Simulation summary

crystal  symmetry  case  theory  remark  substitution energy [eV]
ordered Ga0.75Al0.25P0.75As0.25  Pmm2  O_P (site 3 of 6), 1 out of 12  MACE-MPA-0 (machine-learned potential)  -  -0.93
MAX-phase Zr2InN  -  Bi_In, 1 out of 8  DFT (r2SCAN)  -  0.61
SrPdP  I4_1md  Cl_P, 1 out of 10  DFT-PBEsol  -  -0.43
Sc2IrNi3  R-3m  Lu_Sc, 1 out of 8  DFT (r2SCAN)  doubtful: it includes the strain energy of another functional's geometry  0.07
Co3Si  P63/mmc  Cu substituting for Co, 1 in 18  DFT-PBEsol  -  0.54
KInBr3  P-3, No. 147  Rb substituting for K (9-fold site), 1 in 8  DFT (r2SCAN)  -  -0.12
VSn2TaSe8  P2/m  Te_Se (next to 1 Sn and 2 Ta), 1 out of 16  SevenNet-l3i5 (machine-learned potential)  doubtful: it includes the strain energy of another functional's geometry  0.53
ordered ScSe0.25S0.75  Cmmm  Cl_S (site 1 of 2), 1 out of 12  PET-MAD-S 1.6 (machine-learned potential)  -  1.84
rhenium dioxide trifluoride  P2_1/c  Mo_Re, 1 out of 8  DFT (LDA)  doubtful: it includes the strain energy of another functional's geometry  0.79
Ba3Ge2Si2  Immm  Al_Si, 1 out of 10  hybrid DFT (HSE06)  doubtful: it includes the strain energy of another functional's geometry  -0.29
wurtzite copper(I) hydride  -  Pt_Cu, 1 out of 18  DFT-PBEsol  -  0.00
Ni3In  P63/mmc  Na substituting for In, 1 in 6  DFT-PBEsol  -  2.62
dipotassium diselenide  P-62m  Ca_K (site 1 of 2), 1 out of 18  r²SCAN+SOC  doubtful: it includes the strain energy of another functional's geometry  -1.28
Pb3CdSn2Se6  P1  Ga_Pb (site 1 of 3), 1 out of 6  SOGGA11  doubtful: it includes the strain energy of another functional's geometry  0.77
KB3S5  P1  Al_B (site 2 of 3), 1 out of 12  DFT (r2SCAN)  -  -0.95
ordered Sn0.4Ge0.6  Cm  Bi_Sn (site 1 of 4), 1 out of 12  DFT-PBEsol  -  0.80
RbEuS2  R-3m  P_S, 1 out of 14  DFT (r2SCAN)  -  2.80
CaYSn2  P4/mmm  Ge_Sn, 1 out of 16  r²SCAN+D3(BJ)-ATM+SOC  doubtful: it includes the strain energy of another functional's geometry  0.26
InAl5As3Sb3  P3m1  Pb_In, 1 out of 4  DFT (r2SCAN)  -  1.50
silicon carbide  P3m1  Se_C (site 5 of 5), 1 out of 20  hybrid DFT (HSE06)  doubtful: it includes the strain energy of another functional's geometry  3.97
La4Ti3O12  R-3  Mn_Ti (site 2 of 2), 1 out of 6  r²SCAN+rVV10  -  4.04
niobium monosulfide  P3m1  Bi_Nb, 1 out of 18  OFR2  doubtful: it includes the strain energy of another functional's geometry  4.35
L12 TiPd3  Pm-3m  Fe substituting for Ti, 1 in 8  DFT (r2SCAN)  doubtful  1.59
Nb6Mo5Al  C2/m  Zr_Nb (next to 2 Al, 6 Mo and 6 Nb), 1 out of 12  DFT (r2SCAN)  -  0.28
In3Ga4As2Sb5  P1  Ge_As (next to 3 Ga and 1 In), 1 out of 4  r²SCAN+D3(BJ)-ATM+SOC  doubtful: it includes the strain energy of another functional's geometry  0.84
HfSnPtS6  P3m1  Pb substituting for Sn, 1 in 4  PET-OMAD-S+D3(BJ) (machine-learned potential)  doubtful: it relaxed to a cell whose proportions differ from the given one's by over 8%  1.46
TaIrZn2  F-43m  Ni_Zn (next to 4 Ir and 4 Zn), 1 out of 16  DFT-PBEsol  doubtful  0.79
SrPtGa  P63/mmc  Hg substituting for Ga, 1 in 8  r²SCAN+SOC  -  0.49
K2ZrTaO6  Fm-3m  Sn_Zr, 1 out of 4  DFT-PBEsol  -  5.50
AuAg12Sn3  Amm2  Ga substituting for Sn (site 1 of 2), 1 in 6  hybrid DFT (HSE06)  -  0.05
In6AlP3As4  Cm  Si_As (site 4 of 4), 1 out of 12  hybrid DFT (HSE06)  -  1.21
MgZnGa  P-6m2  Li substituting for Zn, 1 in 12  DFT (r2SCAN)  doubtful: the cell's symmetry or starting geometry may have kept it from a lower structure  -0.36